Simulation summary

Within r²SCAN+rVV10, C15H11FN2O3S in #2 is found to have a zz component of the S electric-field-gradient tensor in its principal axis system of 7.85 ×10²¹ V/m², an EFG asymmetry parameter η at the S site of 0.06, a S quadrupolar coupling constant CQ (absolute value) of 13.2 MHz, a highest S NQR frequency of 6.59 MHz, a zz component of the F electric-field-gradient tensor in its principal axis system of 27.2 ×10²¹ V/m² and an EFG asymmetry parameter η at the F site of 0.20.

Within r2SCAN, RbPbRhF6 in #74 is found to have a zz component of the Rb electric-field-gradient tensor in its principal axis system of 3.41 ×10²¹ V/m², an EFG asymmetry parameter η at the Rb site of 0.26, a Rb quadrupolar coupling constant CQ (absolute value) of 11.0 MHz, a highest Rb NQR frequency of 5.57 MHz, a zz component of the Pb electric-field-gradient tensor in its principal axis system of -18.5 ×10²¹ V/m² and an EFG asymmetry parameter η at the Pb site of 0.84.

CaPd2In5 in #71 was studied in r2SCAN, where its zz component of the Ca electric-field-gradient tensor in its principal axis system equals 2.53 ×10²¹ V/m², its EFG asymmetry parameter η at the Ca site equals 0.20, its Ca quadrupolar coupling constant CQ (absolute value) equals 2.49 MHz, its highest Ca NQR frequency equals 0.532 MHz, its zz component of the Pd electric-field-gradient tensor in its principal axis system equals 1.91 ×10²¹ V/m² and its EFG asymmetry parameter η at the Pd site equals 0.47.

Au3Bi in Pmmn was studied in r2SCAN, where its zz component of the Bi electric-field-gradient tensor in its principal axis system equals 24.9 ×10²¹ V/m², its EFG asymmetry parameter η at the Bi site equals 0.42, its Bi quadrupolar coupling constant CQ (absolute value) equals 254 MHz and its highest Bi NQR frequency equals 41.8 MHz.

Within r2SCAN, ZrIr4Ga3 in P4/mmm is found to have a zz component of the Zr electric-field-gradient tensor in its principal axis system of -4.21 ×10²¹ V/m², an EFG asymmetry parameter η at the Zr site of 0.00, a Zr quadrupolar coupling constant CQ (absolute value) of 17.9 MHz and a highest Zr NQR frequency of 5.37 MHz.

Within r²SCAN+U, MnSn3(PO4)4 in #6 is found to have a zz component of the Mn electric-field-gradient tensor in its principal axis system of -4.69 ×10²¹ V/m², an EFG asymmetry parameter η at the Mn site of 0.78, a Mn quadrupolar coupling constant CQ (absolute value) of 37.4 MHz and a highest Mn NQR frequency of 10.3 MHz.

PbMg(BO3)2 in R-3 was studied in r2SCAN, where its zz component of the B electric-field-gradient tensor in its principal axis system equals 2.74 ×10²¹ V/m², its EFG asymmetry parameter η at the B site equals 0.00, its B quadrupolar coupling constant CQ (absolute value) equals 2.69 MHz, its highest B NQR frequency equals 1.35 MHz, its zz component of the O electric-field-gradient tensor in its principal axis system equals -8.36 ×10²¹ V/m² and its EFG asymmetry parameter η at the O site equals 0.78.

CoPtGe2 in #11 was studied in r2SCAN, where its zz component of the Co electric-field-gradient tensor in its principal axis system equals -0.71 ×10²¹ V/m², its EFG asymmetry parameter η at the Co site equals 0.67, its Co quadrupolar coupling constant CQ (absolute value) equals 7.22 MHz and its highest Co NQR frequency equals 1.47 MHz.

Na(H2S)(SeH) in #12 was studied in r²SCAN+rVV10, where its zz component of the S electric-field-gradient tensor in its principal axis system equals -16.3 ×10²¹ V/m², its EFG asymmetry parameter η at the S site equals 0.68, its S quadrupolar coupling constant CQ (absolute value) equals 27.3 MHz and its highest S NQR frequency equals 14.7 MHz.

PdTe2 in #205 was studied in r2SCAN, where its zz component of the Pd electric-field-gradient tensor in its principal axis system equals 0.17 ×10²¹ V/m², its EFG asymmetry parameter η at the Pd site equals 0.00, its Pd quadrupolar coupling constant CQ (absolute value) equals 2.78 MHz, its highest Pd NQR frequency equals 0.835 MHz, its zz component of the Te electric-field-gradient tensor in its principal axis system equals 21.3 ×10²¹ V/m² and its EFG asymmetry parameter η at the Te site equals 0.00.

BaPt2As2 in C2/m was studied in r2SCAN, where its zz component of the Ba electric-field-gradient tensor in its principal axis system equals -13.7 ×10²¹ V/m², its EFG asymmetry parameter η at the Ba site equals 0.14, its Ba quadrupolar coupling constant CQ (absolute value) equals 78.0 MHz, its highest Ba NQR frequency equals 39.1 MHz, its zz component of the As electric-field-gradient tensor in its principal axis system equals -13.4 ×10²¹ V/m² and its EFG asymmetry parameter η at the As site equals 0.60.

Mg4VRh5 in P4/mmm was studied in r2SCAN, where its zz component of the V electric-field-gradient tensor in its principal axis system equals 0.88 ×10²¹ V/m², its EFG asymmetry parameter η at the V site equals 0.00, its V quadrupolar coupling constant CQ (absolute value) equals 1.11 MHz and its highest V NQR frequency equals 0.237 MHz.